Calculated properties

compound; space group; system; method; remark; result; experiment
magnesium monoxide; -; Cu_Mg defect, 1 out of 16; HSE; -; "calculated widest gap near the Fermi level 3.276 eV; calculated gap between filled and empty levels 1.430 eV; net spin moment of the cell 1 μB; largest spin moment on one atom 0.708 μB"; undoped MgO (rock-salt, Fm-3m): band gap 7.8 eV (approximate)
ZrTi2SnS8; P2, no. 3; 2D sheet, 2-layer; DFT-LDA; doubtful: the cells may differ in a second way, such as a distortion that only some of them made, so their differences needn't come from the stated change; ionization energy 6.34 eV; -
thallium tetrafluoroaluminate; I4/mcm, no. 140; V_F⁰ defect (2-fold site), 24-atom cell, μ_i = μ_i(pure element); SevenNet-0 (machine-learned potential); -; formation energy 5.15 eV; -
ZrSiC2; R3m, no. 160; B_C defect (next to 1 Si), ε_biaxial = +3.6%, strain plane (0001) in the ordered-cell basis, doping level 1/14; GGA-PBE; doubtful: it includes the strain energy of another functional's geometry; substitution energy 2.21 eV; -
(0001)-oriented Zr3CN surface; R-3, no. 148; 10.5 Å thick layer; GGA-PBEsol; -; density of states within about 0.2 eV of the Fermi level 0.732 states/eV per atom; -
InBP2; -; (11-20)-oriented slab, ~7 Å thick, indexed on the ordered crystal's axes, outermost P replaced by Sb; HSE; -; calculated smallest direct gap 1.300 eV; -
(010)-oriented Mg5ZnO6 surface; Cmmm, no. 65; 12.7 Å thick layer; SevenNet-0 (machine-learned potential); -; surface energy 0.84 J/m2; -
Hf3ZrO8; I-42m, no. 121; Y_Hf defect (site 2 of 2), 1 out of 12; PET-OMat-S+D3(BJ) (machine-learned potential); -; substitution energy 1.30 eV; -